First-principles data

HgInTe2 [R-3m] by r²SCAN+rVV10 → structural energy difference, chalcopyrite-type minus given structure 165 meV/atom
ZnTiN2 [R-3m] by r2SCAN → structural energy difference, chalcopyrite-type minus given structure -101 meV/atom